{"formula": "tetragonal InGaAl2N4", "sg": "I-42m, #121", "case": "neutral Al vacancy, 32-atom supercell, elemental reference states", "xc": "PET-OMat-S (machine-learned potential)", "formation energy [eV]": 8.54}
{"formula": "MoCuAl2", "sg": "Cmmm", "case": "neutral Mo-on-Cu antisite, 32-atom cell, from the pure elements", "xc": "r2SCAN meta-GGA", "formation energy [eV]": 0.86}
{"formula": "trigonal MgZn2Se2Te", "sg": "P3m1, #156", "case": "neutral Zn vacancy (site 2 of 4), 48-atom supercell, elemental reference states", "xc": "HSE06 hybrid DFT", "remark": "doubtful: it includes the strain energy of another functional's geometry", "formation energy [eV]": 3.82}
{"formula": "orthorhombic MgPb3S2Se2", "sg": "Pmm2, #25", "case": "neutral S vacancy (next to 6 Pb), 32-atom supercell, elemental reference states", "xc": "DFT-LDA", "remark": "doubtful: it includes the strain energy of another functional's geometry", "formation energy [eV]": 2.49}
{"formula": "ZrNb4CrC6", "sg": "P2/m", "case": "neutral Nb vacancy (site 2 of 2), 24-atom cell, from the pure elements", "xc": "MACE-MPA-0 (machine-learned potential)", "remark": "not the ground state", "formation energy [eV]": 5.55}
{"formula": "tetragonal Y2Ir3PdGa4", "sg": "P-4m2, #115", "case": "neutral Pd on the Ir site (4-fold site), 30-atom supercell, elemental reference states", "xc": "mBEEF", "remark": "doubtful: it includes the strain energy of another functional's geometry", "formation energy [eV]": -0.44}
{"formula": "BaOs4Sb12", "sg": "Im-3", "case": "neutral Os vacancy, 34-atom cell, from the pure elements", "xc": "PET-OMAD-S (machine-learned potential)", "formation energy [eV]": 1.20}
{"formula": "MgLaPd2Zn", "sg": "I-4m2", "case": "neutral Zn-on-Pd antisite, 25-atom cell, from the pure elements", "xc": "BEEF-vdW", "remark": "doubtful: it includes the strain energy of another functional's geometry", "formation energy [eV]": 0.99}
{"formula": "trigonal ZnTe", "sg": "P-3m1, #164", "case": "neutral interstitial Zn, zinc-rich, 36 atoms/cell", "xc": "r²SCAN+D3(BJ)", "remark": "doubtful", "formation energy [eV]": 1.73}
{"formula": "trigonal ordered ZnSe0.25Te0.75", "sg": "P3m1, #156", "case": "neutral Zn vacancy (site 3 of 4), 32-atom supercell, elemental reference states", "xc": "PET-OMat-S+D3(BJ) (machine-learned potential)", "formation energy [eV]": 1.83}
{"formula": "Mg2Zn6S7Se", "sg": "Cm", "case": "neutral Mg vacancy (site 2 of 2), 32-atom cell, from the pure elements", "xc": "MACE-MPA-0+D3(BJ) (machine-learned potential)", "formation energy [eV]": 5.11}
{"formula": "triclinic In4PAs2Sb", "sg": "P1, #1", "case": "neutral In vacancy (next to 2 As and 2 Sb), 32-atom supercell, elemental reference states", "xc": "PET-OMat-S (machine-learned potential)", "formation energy [eV]": 2.14}
{"formula": "Sr2HfAlO6", "sg": "Fm-3m", "case": "neutral Al vacancy, 40-atom cell, from the pure elements", "xc": "PET-OMAD-S (machine-learned potential)", "formation energy [eV]": 13.65}
{"formula": "Ti2CrIr", "sg": "P4/mmm", "case": "neutral Ti-on-Ir antisite, 32-atom cell, from the pure elements", "xc": "BLYP", "remark": "doubtful: it includes the strain energy of another functional's geometry", "formation energy [eV]": 2.56}
{"formula": "trigonal Ba3YHf2O9", "sg": "P-3m1, #164", "case": "neutral Ba vacancy (site 2 of 2), 30-atom supercell, elemental reference states", "xc": "DFT (PBEsol)", "formation energy [eV]": 9.08}
{"formula": "monoclinic In2Ga6AsSb7", "sg": "Cm, #8", "case": "neutral Ga vacancy (site 5 of 6), 48-atom supercell, elemental reference states", "xc": "r²SCAN+rVV10", "formation energy [eV]": 2.70}
{"formula": "monoclinic TiMoS2Se2", "sg": "Pm, #6", "case": "neutral Ti on the Mo site (next to 5 S and 1 Se), 24-atom supercell, elemental reference states", "xc": "BEEF-vdW", "remark": "doubtful: it includes the strain energy of another functional's geometry", "formation energy [eV]": -0.58}
{"formula": "orthorhombic In4GaAs4Sb", "sg": "Imm2, #44", "case": "neutral Ga on the In site (site 1 of 4), 30-atom supercell, elemental reference states", "xc": "r2SCAN meta-GGA", "formation energy [eV]": -0.04}
{"formula": "monoclinic SnSi6Ge7", "sg": "Cm, #8", "case": "neutral Ge vacancy (site 4 of 7), 42-atom supercell, elemental reference states", "xc": "HSE06 hybrid DFT", "remark": "doubtful: it includes the strain energy of another functional's geometry", "formation energy [eV]": 2.46}
{"formula": "Cd3Zn2Te5", "sg": "I-4m2", "case": "neutral Zn-on-Te antisite (site 3 of 3), 30-atom cell, from the pure elements", "xc": "HSE06 hybrid DFT", "remark": "doubtful: it includes the strain energy of another functional's geometry", "formation energy [eV]": 3.50}
{"formula": "tetragonal Ba2MgAg3Sn4", "sg": "P-4m2, #115", "case": "neutral interstitial N, 30-atom supercell, elemental reference states", "xc": "r²SCAN+SOC", "remark": "doubtful: it includes the strain energy of another functional's geometry", "formation energy [eV]": 0.91}
{"formula": "orthorhombic NiSbO2", "sg": "C222_1, #20", "case": "neutral Sb vacancy, 32-atom supercell, elemental reference states", "xc": "HSE06 hybrid DFT", "remark": "doubtful: it includes the strain energy of another functional's geometry", "formation energy [eV]": -0.24}
{"formula": "tetragonal CsRu2As2", "sg": "I4/mmm, #139", "case": "neutral interstitial O, 25-atom supercell, elemental reference states", "xc": "N12", "remark": "doubtful: it includes the strain energy of another functional's geometry", "formation energy [eV]": -2.22}
{"formula": "Bi5SbS4Te5", "sg": "P1", "case": "neutral Bi vacancy (site 2 of 5), 30-atom cell, from the pure elements", "xc": "TM", "remark": "doubtful: it includes the strain energy of another functional's geometry", "formation energy [eV]": 1.76}
{"formula": "triclinic PdAu7Ag4", "sg": "P-1, #2", "case": "neutral Au vacancy (site 3 of 4), 24-atom supercell, elemental reference states", "xc": "HSE06 hybrid DFT", "remark": "doubtful: it includes the strain energy of another functional's geometry", "formation energy [eV]": 0.86}
{"formula": "orthorhombic Si2CGe", "sg": "Pmc2_1, #26", "case": "neutral Ge on the Si site (site 3 of 4), 32-atom supercell, elemental reference states", "xc": "DFT-LDA", "remark": "doubtful: it includes the strain energy of another functional's geometry", "formation energy [eV]": 0.32}
{"formula": "trigonal Hf3S4Te2", "sg": "P3m1, #156", "case": "neutral Hf vacancy (site 2 of 3), 36-atom supercell, elemental reference states", "xc": "PET-OMAD-S (machine-learned potential)", "remark": "doubtful: it includes the strain energy of another functional's geometry", "formation energy [eV]": 6.91}
{"formula": "orthorhombic ordered InAs0.5Sb0.5", "sg": "Pmc2_1, #26", "case": "neutral Sb vacancy, 32-atom supercell, elemental reference states", "xc": "TM", "remark": "doubtful: it includes the strain energy of another functional's geometry", "formation energy [eV]": 2.21}
{"formula": "tetragonal RuRhPt2Al4", "sg": "P4mm, #99", "case": "neutral Al vacancy (next to 6 Al, 4 Pt and 4 Ru), 32-atom supercell, elemental reference states", "xc": "TM", "remark": "doubtful: it includes the strain energy of another functional's geometry", "formation energy [eV]": 3.39}
{"formula": "cubic MnFe15", "sg": "Pm-3m, #221", "case": "neutral Fe vacancy (site 2 of 4), iron-rich, 32 atoms/cell", "xc": "MS-B86bl", "remark": "doubtful: it includes the strain energy of another functional's geometry", "formation energy [eV]": 2.79}
{"formula": "orthorhombic CdHgZn2Te4", "sg": "Amm2, #38", "case": "neutral interstitial Te, 32-atom supercell, elemental reference states", "xc": "PET-MAD-S 1.6 (machine-learned potential)", "remark": "doubtful", "formation energy [eV]": 2.05}
{"formula": "triclinic ordered Sn0.125Ge0.3125Si0.5625", "sg": "P1, #1", "case": "neutral Si vacancy (site 4 of 9), 32-atom supercell, elemental reference states", "xc": "TPSS", "remark": "doubtful: it includes the strain energy of another functional's geometry", "formation energy [eV]": 1.19}